Relaxed structures from a DFT study of the reaction O-H* + O-GaCl2* → (O)2GaCl* + HCl (later ligand exchange; following O-H* + GaCl3 → O-GaCl2* + HCl; the grafted Ga is bonded to one O and two OH of the surface) on hydroxylated β-Ga2O3(010), with 5.8 terminal OH and 5.8 bridging OH per nm²

They can include metastable forms and reference structures, such as a clean host or a free molecule. Learned potentials proposed many of the starting structures, and made any amorphous part.

A slab (ClGa49H30O88), relaxed in r2SCAN+rVV10 with the first 64 atoms held:
168
Lattice="11.595 0 0 -2.9132 11.8541 0 0 0 27.5" pbc="T T F"
H 0.086 2.013 6
H 5.876 2.017 6.003
H 3.481 5.823 6.08
H 9.279 5.826 6.08
H 0.776 6.104 6.14
H 6.575 6.106 6.142
H 3.143 9.469 6.338
H 8.938 9.467 6.337
O 2.661 6.245 6.366
O 8.458 6.245 6.366
O -0.102 5.953 6.536
O 5.697 5.956 6.538
O 2.764 10.25 6.752
O 8.56 10.249 6.75
O -0.211 1.915 6.909
O 5.583 1.913 6.912
H -0.789 7.461 7.334
H 5.008 7.463 7.335
H 4.661 0.448 7.402
H 10.461 0.448 7.402
H -1.98 11.414 7.382
H 3.818 11.414 7.382
H 4.384 3.201 7.571
H 10.173 3.206 7.567
Ga 0.117 4.928 8.009
Ga 5.914 4.929 8.009
Ga 2.827 6.977 7.999
Ga 8.624 6.977 8
O 1.466 0.061 8.066
O 7.262 0.062 8.067
O -1.32 7.886 8.054
O 4.476 7.888 8.054
O 1.3 11.826 8.138
O 7.098 11.827 8.137
O 1.547 3.789 8.156
O 7.344 3.789 8.156
O 4.306 3.982 8.152
O 10.102 3.982 8.155
O 1.374 8.075 8.206
O 7.172 8.075 8.206
Ga 1.709 9.922 8.244
Ga 7.506 9.922 8.244
Ga 1.116 1.959 8.26
Ga 6.912 1.959 8.261
Ga 2.921 4.041 9.534
Ga 8.717 4.042 9.535
Ga 4.236 1.048 9.644
Ga 10.034 1.049 9.644
O 2.686 2.036 9.598
O 8.483 2.036 9.598
O 0.06 5.902 9.586
O 5.857 5.903 9.587
O 2.857 5.961 9.554
O 8.654 5.961 9.554
Ga -0.03 7.827 9.558
Ga 5.768 7.827 9.558
O 0.17 9.834 9.603
O 5.967 9.835 9.604
Ga -1.381 10.825 9.586
Ga 4.416 10.825 9.586
O 2.834 9.941 9.747
O 8.632 9.941 9.747
O 0.026 1.931 9.768
O 5.823 1.93 9.769
O 4.505 7.897 11.046
O 7.342 3.843 11.13
O 1.534 3.854 11.118
O 4.14 3.976 11.053
O 9.95 3.976 11.064
Ga 5.758 4.826 11.056
Ga -0.037 4.855 11.089
Ga 2.905 7.001 11.08
Ga 8.705 7.004 11.072
O -1.279 7.877 11.051
O 1.336 8.012 11.139
O 7.134 8.013 11.142
O 4.274 0.049 11.187
O 10.072 0.037 11.181
Ga 1.323 1.873 11.216
Ga 7.127 1.87 11.21
Ga 1.554 9.994 11.216
Ga 7.356 9.982 11.214
O -1.406 11.819 11.15
O 4.408 11.815 11.154
O 5.834 5.905 12.544
O 2.762 2.054 12.644
Ga 8.796 4.041 12.579
Ga 2.934 4.065 12.555
O 0.018 5.882 12.612
O 2.828 5.984 12.604
O 8.617 5.958 12.588
Ga -0.08 7.809 12.572
Ga 5.665 7.815 12.57
O 0.113 9.814 12.65
Ga 10.153 1.043 12.723
Ga 4.343 1.068 12.728
O 0.149 1.933 12.739
O 5.976 1.896 12.734
O 8.583 2.049 12.661
O 5.903 9.79 12.659
O 2.72 9.956 12.745
Ga -1.457 10.817 12.703
Ga 4.336 10.805 12.702
O 8.517 9.961 12.751
O 4.229 3.973 13.992
Ga 5.799 4.863 14.039
O -1.365 7.872 14.016
O 1.56 3.889 14.105
O 7.368 3.888 14.082
Ga 8.663 6.965 14.118
O 4.433 7.821 14.101
O 7.117 7.962 14.149
Ga 7.244 1.843 14.214
Ga 1.419 1.928 14.226
O 9.979 4.048 14.152
Ga -0.001 4.884 14.172
Ga 2.833 6.927 14.21
O 1.293 7.985 14.156
Ga 1.469 9.975 14.239
Ga 7.265 9.974 14.239
O -1.401 11.85 14.242
O 10.093 0.046 14.268
O 4.293 0.066 14.276
O 4.409 11.795 14.264
Ga 3.143 4.09 15.506
Ga 8.604 4.081 15.527
O 5.878 5.868 15.533
Ga 5.693 7.78 15.503
Ga -0.254 7.852 15.528
O 5.88 2.008 15.602
O 2.799 2.234 15.644
O 8.635 2.19 15.627
O 0.066 9.718 15.615
O 5.872 9.664 15.598
O 0.111 2.02 15.738
O 2.7 5.869 15.693
O 0.207 5.971 15.672
O 8.769 5.969 15.685
O 2.769 9.882 15.744
Ga 4.247 1.113 15.812
Ga 10.074 1.088 15.808
H 1.228 5.918 15.844
O 8.569 9.916 15.774
Ga -1.373 10.834 15.789
Ga 4.427 10.766 15.815
H 6.204 2.522 16.356
H 9.335 6.512 16.365
H 0.675 1.69 16.466
H 2.24 10.254 16.48
H 8.017 10.375 16.456
O 4.371 4.121 17.05
O 7.347 4.157 17.05
O -1.404 7.586 16.979
H -1.967 8.349 17.148
O 1.557 0.007 17.288
O 10.244 0.024 17.27
O 4.46 0.113 17.302
Ga 5.817 5.371 17.342
O 5.598 7.335 17.354
O 4.577 11.573 17.417
H 6.633 0.025 17.741
H 6.446 11.739 17.656
H 0.687 11.833 17.729
H -2.196 11.773 17.762
H 7.626 3.743 17.875
H 4.023 3.795 17.887
H 5.574 7.912 18.121
Cl 5.894 5.172 19.536

A slab (ClGa49H30O88), relaxed in r2SCAN+rVV10 with the first 64 atoms held:
168
Lattice="11.595 0 0 -2.9132 11.8541 0 0 0 27.5" pbc="T T F"
H 0.086 2.013 6
H 5.876 2.017 6.003
H 3.481 5.823 6.08
H 9.279 5.826 6.08
H 0.776 6.104 6.14
H 6.575 6.106 6.142
H 3.143 9.469 6.338
H 8.938 9.467 6.337
O 2.661 6.245 6.366
O 8.458 6.245 6.366
O -0.102 5.953 6.536
O 5.697 5.956 6.538
O 2.764 10.25 6.752
O 8.56 10.249 6.75
O -0.211 1.915 6.909
O 5.583 1.913 6.912
H -0.789 7.461 7.334
H 5.008 7.463 7.335
H 4.661 0.448 7.402
H 10.461 0.448 7.402
H -1.98 11.414 7.382
H 3.818 11.414 7.382
H 4.384 3.201 7.571
H 10.173 3.206 7.567
Ga 0.117 4.928 8.009
Ga 5.914 4.929 8.009
Ga 2.827 6.977 7.999
Ga 8.624 6.977 8
O 1.466 0.061 8.066
O 7.262 0.062 8.067
O -1.32 7.886 8.054
O 4.476 7.888 8.054
O 1.3 11.826 8.138
O 7.098 11.827 8.137
O 1.547 3.789 8.156
O 7.344 3.789 8.156
O 4.306 3.982 8.152
O 10.102 3.982 8.155
O 1.374 8.075 8.206
O 7.172 8.075 8.206
Ga 1.709 9.922 8.244
Ga 7.506 9.922 8.244
Ga 1.116 1.959 8.26
Ga 6.912 1.959 8.261
Ga 2.921 4.041 9.534
Ga 8.717 4.042 9.535
Ga 4.236 1.048 9.644
Ga 10.034 1.049 9.644
O 2.686 2.036 9.598
O 8.483 2.036 9.598
O 0.06 5.902 9.586
O 5.857 5.903 9.587
O 2.857 5.961 9.554
O 8.654 5.961 9.554
Ga -0.03 7.827 9.558
Ga 5.768 7.827 9.558
O 0.17 9.834 9.603
O 5.967 9.835 9.604
Ga -1.381 10.825 9.586
Ga 4.416 10.825 9.586
O 2.834 9.941 9.747
O 8.632 9.941 9.747
O 0.026 1.931 9.768
O 5.823 1.93 9.769
O -1.285 7.881 11.041
O 7.34 3.842 11.128
O 1.534 3.855 11.123
O 4.139 3.979 11.057
O 9.952 3.973 11.061
Ga 5.758 4.829 11.06
Ga -0.039 4.855 11.093
Ga 2.908 7 11.081
Ga 8.7 7.003 11.071
O 4.506 7.898 11.051
O 1.335 8.011 11.136
O 7.133 8.016 11.144
O 4.405 11.819 11.148
O 4.272 0.046 11.184
O 10.07 0.037 11.182
Ga 1.321 1.874 11.218
Ga 7.125 1.874 11.211
Ga 1.554 9.993 11.211
Ga 7.356 9.983 11.215
O -1.405 11.819 11.151
O 2.758 2.054 12.646
Ga 8.801 4.038 12.584
Ga 2.934 4.064 12.562
O 0.02 5.884 12.619
O 5.829 5.907 12.55
O 2.835 5.984 12.607
O 8.615 5.952 12.575
Ga -0.093 7.808 12.553
Ga 5.668 7.816 12.578
Ga 10.152 1.04 12.726
Ga 4.338 1.064 12.725
O 0.152 1.923 12.743
O 5.966 1.898 12.737
O 8.58 2.045 12.656
O 0.11 9.813 12.65
O 5.904 9.793 12.663
O 2.723 9.954 12.739
Ga -1.459 10.821 12.705
Ga 4.337 10.806 12.69
O 8.513 9.972 12.756
O 4.232 3.958 14.001
Ga 5.8 4.86 14.046
O -1.382 7.878 13.991
O 1.555 3.895 14.117
O 7.359 3.878 14.072
O 9.985 4.026 14.145
Ga 8.656 6.919 14.133
O 4.44 7.835 14.117
O 1.3 7.99 14.142
Ga 1.421 1.934 14.231
Ga 7.24 1.865 14.209
Ga -0.013 4.886 14.185
Ga 2.847 6.931 14.208
O 7.122 7.97 14.155
Ga 1.468 9.973 14.227
Ga 7.259 9.975 14.242
O -1.404 11.847 14.25
O 4.421 11.803 14.242
O 4.273 0.052 14.267
O 10.098 0.05 14.279
Ga 3.155 4.096 15.522
Ga 8.589 4.135 15.541
O 5.836 5.862 15.538
Ga -0.24 7.845 15.46
Ga 5.721 7.772 15.515
O 2.813 2.23 15.637
O 8.623 2.219 15.638
O 0.052 9.694 15.629
O 5.863 9.673 15.619
O 5.932 1.949 15.681
O 0.118 2.022 15.747
O 2.676 5.875 15.688
O 0.205 6 15.687
O 8.789 5.975 15.678
O 2.758 9.887 15.749
Ga 4.256 1.11 15.802
Ga 10.065 1.122 15.802
H 1.246 5.941 15.836
O 8.566 9.912 15.811
Ga -1.372 10.838 15.793
Ga 4.416 10.773 15.784
H 6.474 1.645 16.434
H 0.675 1.681 16.475
H 9.474 6.802 16.513
H 2.215 10.293 16.46
H 8.008 10.4 16.47
O -1.544 7.645 16.91
H 9.425 8.388 16.883
O 4.361 4.14 17.05
O 7.448 4.261 17.126
O 1.558 0.01 17.294
O 10.218 0.035 17.257
O 4.424 0.063 17.276
O 4.444 11.799 17.289
Ga 5.86 5.345 17.352
O 5.778 7.33 17.367
H 0.646 11.811 17.7
H 6.428 11.768 17.657
H 7.476 3.531 17.752
H 3.599 11.73 17.757
H -2.183 11.762 17.783
H 4.017 3.831 17.896
H 5.72 7.892 18.144
Cl 5.747 5.154 19.554

A slab (ClGa49H30O88), relaxed in r2SCAN+rVV10 with the first 64 atoms held:
168
Lattice="11.595 0 0 -2.9132 11.8541 0 0 0 27.5" pbc="T T F"
H 0.086 2.013 6
H 5.876 2.017 6.003
H 3.481 5.823 6.08
H 9.279 5.826 6.08
H 0.776 6.104 6.14
H 6.575 6.106 6.142
H 3.143 9.469 6.338
H 8.938 9.467 6.337
O 2.661 6.245 6.366
O 8.458 6.245 6.366
O -0.102 5.953 6.536
O 5.697 5.956 6.538
O 2.764 10.25 6.752
O 8.56 10.249 6.75
O -0.211 1.915 6.909
O 5.583 1.913 6.912
H -0.789 7.461 7.334
H 5.008 7.463 7.335
H 4.661 0.448 7.402
H 10.461 0.448 7.402
H -1.98 11.414 7.382
H 3.818 11.414 7.382
H 4.384 3.201 7.571
H 10.173 3.206 7.567
Ga 0.117 4.928 8.009
Ga 5.914 4.929 8.009
Ga 2.827 6.977 7.999
Ga 8.624 6.977 8
O 1.466 0.061 8.066
O 7.262 0.062 8.067
O -1.32 7.886 8.054
O 4.476 7.888 8.054
O 1.3 11.826 8.138
O 7.098 11.827 8.137
O 1.547 3.789 8.156
O 7.344 3.789 8.156
O 4.306 3.982 8.152
O 10.102 3.982 8.155
O 1.374 8.075 8.206
O 7.172 8.075 8.206
Ga 1.709 9.922 8.244
Ga 7.506 9.922 8.244
Ga 1.116 1.959 8.26
Ga 6.912 1.959 8.261
Ga 2.921 4.041 9.534
Ga 8.717 4.042 9.535
Ga 4.236 1.048 9.644
Ga 10.034 1.049 9.644
O 2.686 2.036 9.598
O 8.483 2.036 9.598
O 0.06 5.902 9.586
O 5.857 5.903 9.587
O 2.857 5.961 9.554
O 8.654 5.961 9.554
Ga -0.03 7.827 9.558
Ga 5.768 7.827 9.558
O 0.17 9.834 9.603
O 5.967 9.835 9.604
Ga -1.381 10.825 9.586
Ga 4.416 10.825 9.586
O 2.834 9.941 9.747
O 8.632 9.941 9.747
O 0.026 1.931 9.768
O 5.823 1.93 9.769
O 4.159 3.997 11.049
O -1.286 7.886 11.043
O 4.5 7.861 11.042
O 1.549 3.853 11.127
O 7.333 3.86 11.135
O 9.941 3.976 11.052
Ga -0.038 4.827 11.061
Ga 5.767 4.872 11.111
Ga 2.894 6.976 11.103
Ga 8.701 7.014 11.064
O 1.335 8.002 11.141
O 7.124 8.007 11.133
O 4.397 11.821 11.15
O 4.274 0.042 11.182
O 10.067 0.051 11.186
Ga 1.337 1.872 11.212
Ga 7.118 1.877 11.214
Ga 1.556 9.985 11.207
Ga 7.34 9.991 11.205
O -1.397 11.813 11.153
O 2.774 2.06 12.642
Ga 3.003 4.045 12.559
Ga 8.754 4.064 12.56
O 0.048 5.89 12.561
O 5.836 5.897 12.647
O 2.826 5.959 12.646
O 8.616 5.976 12.582
Ga -0.103 7.803 12.564
Ga 5.662 7.81 12.557
O 0.105 9.786 12.647
O 5.896 9.796 12.633
Ga 4.345 1.058 12.722
Ga 10.138 1.087 12.714
O 0.165 1.928 12.723
O 5.956 1.927 12.735
O 8.556 2.078 12.658
O 2.714 9.94 12.732
O 8.515 9.936 12.725
Ga -1.464 10.796 12.696
Ga 4.326 10.808 12.697
O 4.285 3.973 14.033
O 10.054 4.017 14.005
O -1.383 7.838 14.022
O 4.388 7.879 14.034
O 1.593 3.875 14.147
Ga 0.053 4.885 14.079
Ga 8.624 6.964 14.128
O 7.084 7.972 14.139
O 4.267 0.031 14.243
O 10.08 0.063 14.236
Ga 1.386 1.856 14.233
Ga 7.197 1.904 14.223
O 7.402 3.945 14.192
Ga 5.833 4.939 14.244
Ga 2.837 6.92 14.246
O 1.275 7.922 14.183
Ga 1.455 9.95 14.217
Ga 7.275 10.004 14.206
O -1.442 11.802 14.246
O 4.386 11.826 14.234
Ga 5.615 7.907 15.446
Ga 3.076 3.948 15.453
Ga 8.955 4.008 15.514
Ga -0.257 7.84 15.531
O 0.007 1.967 15.635
O 2.762 2.104 15.59
O 8.548 2.165 15.629
O 0.125 5.928 15.607
O 0.065 9.694 15.584
O 5.888 9.756 15.556
O 5.862 1.975 15.667
O 8.619 5.916 15.678
O 2.751 9.889 15.695
O 8.553 9.904 15.727
Ga 4.236 1.033 15.804
Ga 9.988 1.04 15.81
O 2.945 5.841 15.758
O 5.757 6.012 15.758
Ga -1.383 10.794 15.805
Ga 4.391 10.794 15.779
H -0.045 2.749 16.213
H -0.347 5.452 16.332
H 9.161 6.412 16.359
H 2.218 10.219 16.447
H 8.015 10.31 16.446
H 6.39 1.836 16.469
O 10.283 4.045 16.858
O 4.188 3.991 17.019
O -1.324 7.511 17.011
O 4.5 7.864 17.007
Ga 4.352 5.93 17.077
O 10.2 0.006 17.274
O 4.455 0.055 17.307
O 4.45 11.686 17.349
O -1.221 11.533 17.435
H -1.643 8.29 17.476
H 0.878 0.112 17.717
H 0.664 11.744 17.696
H 3.566 11.731 17.742
H 6.422 11.722 17.695
H 9.989 4.064 17.773
H 4.772 8.264 17.839
H 3.894 3.616 17.855
Cl 4.394 5.926 19.277

A slab (ClGa49H30O88), relaxed in r2SCAN+rVV10 with the first 64 atoms held:
168
Lattice="11.595 0 0 -2.9132 11.8541 0 0 0 27.5" pbc="T T F"
H 0.086 2.013 6
H 5.876 2.017 6.003
H 3.481 5.823 6.08
H 9.279 5.826 6.08
H 0.776 6.104 6.14
H 6.575 6.106 6.142
H 3.143 9.469 6.338
H 8.938 9.467 6.337
O 2.661 6.245 6.366
O 8.458 6.245 6.366
O -0.102 5.953 6.536
O 5.697 5.956 6.538
O 2.764 10.25 6.752
O 8.56 10.249 6.75
O -0.211 1.915 6.909
O 5.583 1.913 6.912
H -0.789 7.461 7.334
H 5.008 7.463 7.335
H 4.661 0.448 7.402
H 10.461 0.448 7.402
H -1.98 11.414 7.382
H 3.818 11.414 7.382
H 4.384 3.201 7.571
H 10.173 3.206 7.567
Ga 0.117 4.928 8.009
Ga 5.914 4.929 8.009
Ga 2.827 6.977 7.999
Ga 8.624 6.977 8
O 1.466 0.061 8.066
O 7.262 0.062 8.067
O -1.32 7.886 8.054
O 4.476 7.888 8.054
O 1.3 11.826 8.138
O 7.098 11.827 8.137
O 1.547 3.789 8.156
O 7.344 3.789 8.156
O 4.306 3.982 8.152
O 10.102 3.982 8.155
O 1.374 8.075 8.206
O 7.172 8.075 8.206
Ga 1.709 9.922 8.244
Ga 7.506 9.922 8.244
Ga 1.116 1.959 8.26
Ga 6.912 1.959 8.261
Ga 2.921 4.041 9.534
Ga 8.717 4.042 9.535
Ga 4.236 1.048 9.644
Ga 10.034 1.049 9.644
O 2.686 2.036 9.598
O 8.483 2.036 9.598
O 0.06 5.902 9.586
O 5.857 5.903 9.587
O 2.857 5.961 9.554
O 8.654 5.961 9.554
Ga -0.03 7.827 9.558
Ga 5.768 7.827 9.558
O 0.17 9.834 9.603
O 5.967 9.835 9.604
Ga -1.381 10.825 9.586
Ga 4.416 10.825 9.586
O 2.834 9.941 9.747
O 8.632 9.941 9.747
O 0.026 1.931 9.768
O 5.823 1.93 9.769
O -1.29 7.881 11.042
O 4.506 7.888 11.043
O 7.335 3.845 11.132
O 1.54 3.85 11.136
O 4.145 3.98 11.056
O 9.945 3.978 11.052
Ga -0.037 4.837 11.07
Ga 5.757 4.839 11.072
Ga 2.9 7.007 11.063
Ga 8.698 7.005 11.068
O 1.33 8.015 11.137
O 7.13 8.015 11.138
O 4.279 0.049 11.19
O 10.071 0.047 11.187
Ga 1.33 1.873 11.222
Ga 7.124 1.868 11.219
Ga 1.549 9.994 11.211
Ga 7.349 9.993 11.215
O -1.4 11.816 11.153
O 4.393 11.813 11.158
O 2.774 2.057 12.65
Ga 2.977 4.046 12.583
Ga 8.775 4.042 12.567
O 0.05 5.899 12.575
O 5.84 5.899 12.574
O 2.826 5.972 12.58
O 8.612 5.96 12.58
Ga -0.117 7.818 12.564
Ga 5.679 7.815 12.561
O 0.093 9.806 12.648
Ga 4.347 1.063 12.738
Ga 10.155 1.059 12.733
O 0.171 1.92 12.745
O 8.575 2.051 12.659
O 5.894 9.798 12.652
O 2.708 9.93 12.744
O 8.508 9.953 12.747
Ga -1.474 10.821 12.711
Ga 4.322 10.803 12.708
O 5.966 1.922 12.751
O 4.261 4.01 14.027
O 10.072 4.022 14.02
O -1.409 7.834 14.016
O 7.442 3.905 14.149
Ga 0.077 4.875 14.086
Ga 5.867 4.861 14.093
Ga 8.603 6.948 14.122
Ga 2.816 6.998 14.102
O 4.404 7.87 14.051
O 7.074 7.97 14.143
Ga 7.222 1.88 14.238
O 1.617 3.886 14.175
O 1.234 7.95 14.157
Ga 1.441 9.971 14.229
Ga 7.253 9.975 14.24
O 4.291 0.043 14.269
O 10.061 0.041 14.264
Ga 1.422 1.898 14.262
O -1.431 11.832 14.261
O 4.379 11.804 14.263
Ga 8.973 4.006 15.533
Ga 5.599 7.814 15.496
Ga -0.315 7.874 15.527
O 2.81 2.142 15.608
O 8.565 2.168 15.645
Ga 3.232 3.983 15.593
O 0.144 5.938 15.649
O 2.773 5.936 15.625
O 5.849 5.934 15.558
O 0.041 9.709 15.582
O 5.846 9.666 15.618
O 0.026 1.96 15.661
O 5.857 2.03 15.662
O 8.63 5.906 15.666
O 2.748 9.835 15.723
Ga 4.251 1.049 15.843
Ga 10.001 1.037 15.832
O 8.543 9.92 15.752
Ga -1.397 10.828 15.818
Ga 4.385 10.762 15.805
H 1.857 5.994 15.968
H -0.003 2.725 16.261
H -0.384 5.444 16.338
H 9.137 6.403 16.37
H 6.347 2.042 16.497
H 2.217 10.225 16.455
H 8.007 10.334 16.471
O 10.309 4.085 16.869
O -1.348 7.516 17.017
O 4.094 4.155 17.179
Ga 5.278 5.473 17.274
O 4.941 7.395 17.293
O 1.592 11.843 17.283
O 7.281 11.836 17.282
O -1.185 11.547 17.448
O 4.483 11.631 17.38
H -1.698 8.287 17.473
H 0.949 0.175 17.745
H 0.728 11.715 17.713
H 6.411 11.709 17.697
H 3.598 11.767 17.75
H 9.979 4.177 17.768
H 5.139 7.963 18.044
Cl 6.97 5.077 18.572
